First-principles data

We ran OFR2 on Ti2Co5NiAl4 [I4/mmm] (+1.5% uniaxial strain along [001]) and found that its density of states within about 0.4 eV of the Fermi level is 0.706 states/eV per atom.

We ran GGA-PBEsol on VFePdNi [P2/m] and found that its density of states within about 0.2 eV of the Fermi level is 0.948 states/eV per atom, its mean Fermi velocity is 2.761 10⁵ m/s, its spin polarisation near the Fermi level is -6.85 %, its shear modulus (Hill average) is 97.76 GPa, its Young's modulus (Hill average) is 253.0 GPa and its largest spin moment on one atom is 2.480 μB.

When InAlS2 [I-42d, #122] is calculated with rev-vdW-DF2, the volume is 24.4 Å³ per atom.

When HfMoSe3Te [P3m1, #156] is calculated with rVV10, the lowest optical phonon at the zone centre (negative if imaginary) is 24.70 cm⁻¹.

When VWS3Se [P3m1] (at 4 GPa) is calculated with r2SCAN+D3(BJ)-ATM, the net magnetic moment is 0.15 μB per atom.

When TaV2Ge2 [P4/mbm] (-1% uniaxial strain along [100]) is calculated with GGA-PBEsol, the density of states within about 0.2 eV of the Fermi level is 0.813 states/eV per atom, the energy relative to the unstrained cell is -1.161 meV/atom and the uniaxial stress, positive in tension is 0.010 GPa.

When MnAl2 [P4/mmm, #123] is calculated with GGA-PBEsol, the bulk modulus is 109 GPa.

When Zr2Co3Ni [R-3m] is calculated with rVV10, the density of states within about 0.2 eV of the Fermi level is 1.341 states/eV per atom.

When HfCrN [P4/nmm, #129] (uniaxial strain ε = +1% along [001]) is calculated with HSE, the volume is 11.8 Å³ per atom.

We ran GGA-PBEsol on VRh7 [P-6m2] and found that its density of states within about 0.2 eV of the Fermi level is 1.149 states/eV per atom, its shear modulus (Hill average) is 130.6 GPa, its Young's modulus (Hill average) is 340.9 GPa, its elastic constant C11 is 493.4 GPa, its elastic constant C12 is 186.4 GPa and its elastic constant C13 is 180.3 GPa.

When Co3Pd2Si5 [P4/mmm] is calculated with r²SCAN, the volume is 11.8 Å³ per atom.

When spinel ZnGa2O4 [Fd-3m] (+1.6% uniaxial strain along [001], other dimensions held) is calculated with HSE, the mean electron effective mass is 0.27 electron masses.

When Ti3Pd2Ni2P4 [Pm, #6] is calculated with GGA-PBEsol, the calculated band gap is 0.00 eV.

When CsK2Ag3C6 [C2/m, #12] is calculated with mBJ, the calculated band gap is 3.34 eV.

When SrAuO2 [C2/m] (-1.5% uniaxial strain along [010], other dimensions held) is calculated with HSE, the mean distance to the nearest neighbour is 2.153 Å, the shortest distance from Sr to its first shell of neighbours is 2.573 Å and the longest distance from Sr to its first shell of neighbours is 2.576 Å.

When AgH4WNTe4 [I-4] is calculated with r2SCAN+D3(BJ), the hole mass (harmonic mean over directions) is 0.657 m_e and the median energy of the optical transitions is 2.410 eV.